SnLa4Te3 (space group I4/mmm) by r2SCAN+rVV10 → resistivity times mean free path along worst axis 27.1 ×10⁻¹⁶ Ω m²
AgMg3La (space group Pnma) by r²SCAN → resistivity times mean free path along worst axis 38.6 ×10⁻¹⁶ Ω m²
Bi2Mg2La (space group Cmcm) by r2SCAN+rVV10 → resistivity times mean free path along worst axis 258 ×10⁻¹⁶ Ω m²
AlNbSc2B8 (space group P6/mmm) by r²SCAN → resistivity times mean free path along worst axis 21.9 ×10⁻¹⁶ Ω m²